Q: What does r2SCAN ΔSCF on r2SCAN+rVV10 geometries give for a surface Zn atom (bonded to 4 O; 1.3 Å below the adsorbate-free surface's top heavy atom; one of 3 alike) beside intact adsorbed SiH2I2 on hydroxylated wurtzite ZnO(0001) surface with 5.6 OH per nm² in bridge sites (surface concentration Γ = 0.92 nm⁻²) (remark: its lab check passed, but had no case like this; the slab has an unscreened polarization field; at best metastable, as a reacted form is lower; a bond of the surface opens)?
A: The final-state (screening) contribution to the Zn 2p3/2 binding energy shift from the substrate line is 0.20 eV.